amorphous WO3 with 4.1 OH per nm² (a model of tungsten's native oxide) versus methylated amorphous SiO2 (a model of SiOCH), with 2.8 Si-CH3 and 1.4 OH per nm², initial uptake of bis(ethylcyclopentadienyl)ruthenium after the inhibitor bis(dimethylamino)dimethylsilane (100 Pa; a layer with a one-molecule gap in each cell wherever it stays, which leaves SiOCH with none), precursor gas at 10 Pa by transition-state theory on r²SCAN+rVV10 (no better than guessing on published processes) (remark: this method missed its lab check on sticking probabilities; first steps on ideal surfaces, not a film's selectivity; one patch of a glass that a learned potential made; the limits are for a further step that takes 1 s or no time; the slab may have a lower form; this approach missed its lab check on selectivity; uptake on SiOCH may be too high; uptake on oxidised W is rough) → lower bound of log10 of the oxidized-W-to-SiOCH uptake-rate ratio at 150 °C 3.3, upper limit of log10 of the uptake rate on oxidised W over that on SiOCH at 150 °C 7.3